DFT results

N_C–Cᵢ in cubic diamond (C) (in its lowest form at each charge) was studied in HSE06, where its lowest principal value of the force dipole tensor at defect charge q = 0 (positive when it dilates the crystal) equals 11.8 eV, its middle principal value of the elastic dipole tensor Pij at q = 0 (positive = expands the crystal) equals 13.8 eV and its highest principal component of the elastic dipole tensor, P_max (charge state 0, positive for expansion of the host) equals 59.7 eV.

Within DD-r²SCAN, Si on Ge's site in α-quartz GeO2 [P3121] (in its lowest form at each charge) (remark: not checked against measurements) is found to have a lowest principal value of the force dipole tensor at defect charge q = 0 (positive when it dilates the crystal) of -1.8 eV, a middle principal value of the elastic dipole tensor Pij at q = 0 (positive = expands the crystal) of -0.9 eV and a highest principal component of the elastic dipole tensor, P_max (charge state 0, positive for expansion of the host) of -0.3 eV.

Within HSE06, the Asᵢ defect in periclase (MgO) (in the lowest form on its migration path) (remark: not checked against measurements) is found to have a lowest principal value of the elastic dipole tensor for q = +3, EF = E_VBM (positive = expansive) of 31.5 eV, a P2 (principal elastic dipole components ordered P1 ≤ P2 ≤ P3, positive = expansive), q = +3, EF = E_VBM of 31.5 eV and a P1 in the +3 charge state for EF = Ev (elastic dipole principal values ordered P1 ≥ P2 ≥ P3, positive for dilatation of the crystal) of 41.4 eV.

Within r²SCAN, the Fe_Ga defect in β-Ga₂O₃ (in its lowest form at each charge) (remark: the spin is unsure; the supercell may bias an open shell's anisotropy; not checked against measurements) is found to have a lowest principal value of the elastic dipole tensor for q = +1, EF = E_VBM (positive = expansive) of -3.4 eV, a P2 (principal elastic dipole components ordered P1 ≤ P2 ≤ P3, positive = expansive), q = +1, EF = E_VBM of -2.3 eV and a P1 in the +1 charge state for EF = Ev (elastic dipole principal values ordered P1 ≥ P2 ≥ P3, positive for dilatation of the crystal) of 3.2 eV.